Calculated properties

amorphous indium gallium zinc oxide with an atomic ratio of In:Ga:Zn = 5:1:3, O atom (bonded to 3 In and 1 Ga at 1.88 to 2.49 Å), defect-free, quenched sample 5 by r2SCAN with semicore states (remark: such values missed their lab check; a learned potential made the glass) -> NQCC C_Q for ¹⁷O 2.54 MHz
amorphous In-Ga-Zn oxide (In:Ga:Zn = 1:4:1), O atom (bonded to 1 In, 2 Ga and 1 Zn; 3.31 Å from the defect) at an O vacancy (charge 0; the missing O was bonded to 1 In, 1 Ga and 1 Zn; nearest metals Ga at 1.5 Å, In at 1.8 Å, Zn at 2.5 Å, Ga at 3.3 Å and Ga at 3.5 Å) by DFT (r2SCAN) (remark: such values missed their lab check; a learned potential made the glass) -> NQCC C_Q for ¹⁷O 1.78 MHz, η (EFG) 0.72